DFT results

pyrite-type palladium diselenide(100), 9.3 Å film
functional: PBE
average DOS within approximately ±0.2 eV of the Fermi level: 0.417 states/eV per atom

titanium digermanide (TiGe<sub>2</sub>) (Immm, orthorhombic)
functional: PBE
average DOS within approximately ±0.2 eV of the Fermi level: 0.550 states/eV per atom
Fermi-surface average of v<sub>F</sub>: 5.605 10⁵ m/s

FeCo(11-20) (P-6m2, hexagonal), 8.5 Å film
functional: PBEsol
remark: doubtful
average DOS within approximately ±0.2 eV of the Fermi level: 2.348 states/eV per atom

4H-copper(0001), 18.7 Å film
functional: PBE
average DOS within approximately ±0.2 eV of the Fermi level: 0.327 states/eV per atom

tantalum (Ta) (Im-3m, cubic), (111) surface, 4.7 Å film
functional: PBE
average DOS within approximately ±0.2 eV of the Fermi level: 0.977 states/eV per atom

W<sub>2</sub>MoGeSi<sub>5</sub>(010) (Cm, monoclinic), 4.6 Å film
functional: r2SCAN
average DOS within approximately ±0.2 eV of the Fermi level: 0.486 states/eV per atom

LaCu2In, (110) film, about 7 Å thick, with Pd for the outermost In
functional: revPBE
average DOS within approximately ±0.2 eV of the Fermi level: 0.485 states/eV per atom

NaCl-type yttrium arsenide(001), 8.7 Å film
functional: PBEsol
remark: doubtful
average DOS within approximately ±0.2 eV of the Fermi level: 0.096 states/eV per atom

TiNb<sub>2</sub>N<sub>3</sub>(010) (Cmcm, orthorhombic), 15.3 Å film
functional: PBEsol
average DOS within approximately ±0.2 eV of the Fermi level: 0.410 states/eV per atom

AuSn<sub>2</sub>(001) (I4/mmm, tetragonal), 19.4 Å film
functional: rev-vdW-DF2
average DOS within approximately ±0.2 eV of the Fermi level: 0.402 states/eV per atom

HfTi<sub>5</sub>N<sub>6</sub>(100) (C2/m, monoclinic), 6.5 Å film
functional: r2SCAN
average DOS within approximately ±0.2 eV of the Fermi level: 0.358 states/eV per atom

NiAs-type SnCu (P63/mmc)
functional: PBE+D3(BJ)
average DOS within approximately ±0.2 eV of the Fermi level: 0.323 states/eV per atom
Fermi-surface average of v<sub>F</sub>: 11.33 10⁵ m/s

ZrTe2 (P-3m1), sheet, 1 layer
functional: r2SCAN+D3(BJ)+SOC
average DOS within approximately ±0.2 eV of the Fermi level: 0.298 states/eV per atom

3R-calcium disilicide(11-20) (R-3m, rhombohedral), 9.5 Å film
functional: r2SCAN
average DOS within approximately ±0.2 eV of the Fermi level: 0.459 states/eV per atom

HfN (P63/mmc)
functional: PBEsol
average DOS within approximately ±0.2 eV of the Fermi level: 0.266 states/eV per atom
Fermi-surface average of v<sub>F</sub>: 6.531 10⁵ m/s

CdAl(10-10) (R-3m, rhombohedral), 6.0 Å film
functional: PBE
remark: doubtful
average DOS within approximately ±0.2 eV of the Fermi level: 0.492 states/eV per atom